DFT results

SrCa2RhO5 (Immm, no. 71) was studied in DFT-r2SCAN, where its me*[100] equals 0.97 m_0 and its me*[010] equals 46 m_0.

Sr2PdSi (Amm2) was studied in DFT-r2SCAN, where its unscreened Drude plasma frequency ħω_p equals 2.97 eV, its minimum unscreened plasma energy over polarizations equals 1.44 eV, its lowest volume plasmon energy Ep equals 7.05 eV, its negative of the ratio of the real to the imaginary part of the permittivity at 633 nm equals 0.06, its solar absorptance at zero transmittance equals 53 % and its light transmittance τv of a 10 nm layer equals 45 %.

Within r²SCAN shifted to the HSE06 gap, Ra3Sc2AmO9 (P-3m1) is found to have a refractive index extrapolated to infinite wavelength of 2.22, a clamped-ion dielectric permittivity ε(∞) of 4.91, a n(589 nm) of 2.28, a long-wavelength refractive-index anisotropy of 0.065, a birefringence at a wavelength of 589 nm of 0.294 and a threshold energy for direct absorption of 1 per micrometer of 1.74 eV.

Pt9Sn2Sb (P4/mmm, no. 123) was studied in DFT-r2SCAN, where its interband contribution to ε2 at 0.5 eV equals 20, its interband contribution to ε2 at 0.75 eV equals 18, its interband contribution to ε2 at 1 eV equals 18, its interband contribution to ε2 at 1.25 eV equals 14, its interband contribution to ε2 at 1.5 eV equals 15 and its interband contribution to ε2 at 2 eV equals 40.

Within r²SCAN+SOC, C14H23NOSi (P-1) is found to have a hole-band spin splitting of 0.00 meV, a valence-band linear Rashba/Dresselhaus spin-splitting coefficient of 0.00 eV Å, a spin splitting ΔCB of 0.00 meV and a SOC-induced spin-splitting parameter α (conduction band) of 0.00 eV Å.

Within DFT-r2SCAN, Mn3Al (Pmmm, no. 47) is found to have a ΔHf of -0.14 eV/atom.

CsRb2BO3 (Pmmn, no. 59) was studied in DFT-r2SCAN, where its 5p-projected electron count per Cs site in the occupied bands equals 5.9, its VBM-referenced center of mass of the occupied Cs 5p partial DOS equals -8.42 eV, its 4p-projected electron count per Rb site in the occupied bands equals 5.9, its VBM-referenced center of mass of the occupied Rb 4p partial DOS equals -10.66 eV, its 2p-projected electron count per B site in the occupied bands equals 1.1 and its VBM-referenced center of mass of the occupied B 2p partial DOS equals -3.60 eV.

ScMgRhIn3 (Pmma, no. 51) was studied in DFT-r2SCAN, where its colour parameter L* equals 81, its a* equals 0.00, its CIELAB b* equals 2 and its chroma C* equals 2.

Within DFT-r2SCAN, Rh2SiSb (Pmn2_1, no. 31) is found to have an average net Bader charge per Rh atom of -0.60 e, an average net Bader charge per Si atom of 0.66 e and an average net Bader charge per Sb atom of 0.54 e.

SrRh3Al2 (P6/mmm) was studied in DFT-r2SCAN, where its real part of the relative permittivity at 633 nm equals -9.1 and its imaginary part of the dielectric function at 633 nm equals 11.

RbAlTiO4 (Pna21) was studied in DFT-HSE06, where its calculated band-gap energy equals 6.15 eV.

Within DFT-r2SCAN, Mn2Co4Zn3 (P-3m1) is found to have a small-sphere absorption in water over the 400–700 nm range of 15 μm²/μm³ and a small-sphere absorption in water over the 700–1350 nm range of 7.1 μm²/μm³.

GdBi2AuO6 (P2/m) was studied in r²SCAN shifted to the HSE06 gap, where its calculated absorption onset relative to the band gap equals 0.45 eV, its threshold energy for direct absorption of 10 per micrometer equals 4.36 eV, its direct absorption coefficient at 589 nm equals 0.00 per μm and its ideal solar conversion efficiency of a 0.5 micron thick PV cell without phonon-assisted absorption equals 8.7 %.

Within DFT-r2SCAN, WGeAs (C2/m, no. 12) is found to have a main component Vzz of the EFG tensor at W of -19.0 ×10²¹ V/m², an asymmetry parameter of the electric field gradient at W of 0.37, a main component Vzz of the EFG tensor at Ge of -6.79 ×10²¹ V/m², an asymmetry parameter of the electric field gradient at Ge of 0.75, an absolute value of the nuclear quadrupole coupling constant of germanium of 32.2 MHz and a highest Ge NQR frequency of 5.11 MHz.

NaYbAs2O7 (C2, no. 5) was studied in DFT-HSE06, where its calculated minimum direct band gap equals 5.21 eV.

Within DFT-r2SCAN, Zn2ZrF8 (C2/m, no. 12) is found to have a main component Vzz of the EFG tensor at Zn of 3.50 ×10²¹ V/m², an asymmetry parameter of the electric field gradient at Zn of 0.90, an absolute value of the nuclear quadrupole coupling constant of zinc of 10.3 MHz, a highest Zn NQR frequency of 2.78 MHz, a main component Vzz of the EFG tensor at Zr of 8.84 ×10²¹ V/m² and an asymmetry parameter of the electric field gradient at Zr of 0.07.

YScGa (P-62m, no. 189) was studied in DFT-r2SCAN (remark: metallic, and in good metals electrons carry most of the heat), where its B/G equals 1.58, its longitudinal acoustic velocity equals 5.18 km s⁻¹, its vt equals 3.03 km s⁻¹, its average elastic wave velocity vm equals 3.36 km s⁻¹, its Debye temperature (ΘD) equals 347 K and its minimum lattice thermal conductivity equals 0.75 W/m·K.

Zn3Al2Te6 (R3) was studied in r²SCAN+rVV10 shifted to the HSE06 gap, where its refractive index extrapolated to infinite wavelength equals 2.71, its clamped-ion dielectric permittivity ε(∞) equals 7.37, its n(589 nm) equals 2.97, its long-wavelength refractive-index anisotropy equals 0.034, its birefringence at a wavelength of 589 nm equals 0.048 and its threshold energy for direct absorption of 1 per micrometer equals 2.60 eV.

C17H17N3Zn (C2/c, no. 15) was studied in r²SCAN+rVV10, where its distance to the convex hull equals 199 meV/atom, its E_coh equals 4.91 eV/atom and its crystal density equals 1.55 g/cm3.

BiBr2Cl (C2/m, no. 12) was studied in r²SCAN+rVV10, where its absolute value of the nuclear quadrupole coupling constant of bromine equals 182 MHz, its highest Br NQR frequency equals 91.0 MHz, its main component Vzz of the EFG tensor at Cl equals -10.4 ×10²¹ V/m², its asymmetry parameter of the electric field gradient at Cl equals 0.19, its absolute value of the nuclear quadrupole coupling constant of chlorine equals 20.6 MHz and its highest Cl NQR frequency equals 10.3 MHz.

Within DFT-r2SCAN, Ti4TaBi (P-1, no. 2) is found to have a N(EF) with SOC of 0.67 per eV per atom.

Within DFT-r2SCAN, Mg2RhHg2 (I4/mmm) is found to have a DOS(EF) of 0.33 per eV per atom.

NaTa2Te4 (C2/m, no. 12) was studied in r²SCAN+rVV10, where its interband contribution to ε2 at 0.5 eV equals 8.7, its interband contribution to ε2 at 0.75 eV equals 15, its interband contribution to ε2 at 1 eV equals 14, its interband contribution to ε2 at 1.25 eV equals 6.8, its interband contribution to ε2 at 1.5 eV equals 7.1 and its interband contribution to ε2 at 2 eV equals 7.2.

Within DFT-HSE06, SrLa(AsO4)2 (I-4, no. 82) is found to have a magnitude of the largest O magnetic moment within atomic spheres of 0.14 μ_B.

EuAl4S7 (Pmn2_1, no. 31) was studied in DFT-r2SCAN, where its cell volume per atom equals 23.2 Å³/atom.

AgBiNiTe3 (Pnma, no. 62) was studied in r²SCAN+rVV10, where its 3d-projected electron count per Ni site in the occupied bands equals 8.9, its occupied Ni 3d band centre relative to EF equals -2.28 eV, its 5s-projected electron count per Te site in the occupied bands equals 1.9, its occupied Te 5s band centre relative to EF equals -11.70 eV, its 5p-projected electron count per Te site in the occupied bands equals 4.3 and its occupied Te 5p band centre relative to EF equals -3.37 eV.

Within DFT-r2SCAN, ZnIn2SnF6 (R-3, no. 148) is found to have a bulk modulus B of 48 GPa.

Cs3CeDy3Se8 (R-3m, no. 166) was studied in r²SCAN+rVV10, where its ΔHf equals -2.00 eV/atom.

GaIrS3 (P2_1/m, no. 11) was studied in r²SCAN+rVV10, where its average net Bader charge per Ga atom equals 1.23 e, its average net Bader charge per Ir atom equals 0.62 e and its average net Bader charge per S atom equals -0.62 e.

Within DFT-r2SCAN, TaRuPt2 (P4/mmm) is found to have an average net Bader charge per Ta atom of 1.70 e, an average net Bader charge per Ru atom of -0.18 e and an average net Bader charge per Pt atom of -0.76 e.

Within DFT-r2SCAN, Sc2Nb3Si4 (P21/c) is found to have a plasma energy ħω_p of 2.43 eV, a root-mean-square Fermi velocity of 3.00 ×10⁵ m/s, a ρ0 × λ of 26.6 ×10⁻¹⁶ Ω m², a minimum plasma frequency of 2.22 eV, a highest plasma frequency ωp in any direction of 2.66 eV and a resistivity × MFP along the best axis of 22.6 ×10⁻¹⁶ Ω m².

U2(C2O4)F6·2H2O (C2/c, no. 15) was studied in r²SCAN+U, where its 6d-projected electron count per U site in the occupied bands equals 1.2, its VBM-referenced center of mass of the occupied U 6d partial DOS equals -5.46 eV, its 5f-projected electron count per U site in the occupied bands equals 2.5, its VBM-referenced center of mass of the occupied U 5f partial DOS equals -0.85 eV, its 1s-projected electron count per H site in the occupied bands equals 0.3 and its VBM-referenced center of mass of the occupied H 1s partial DOS equals -7.78 eV.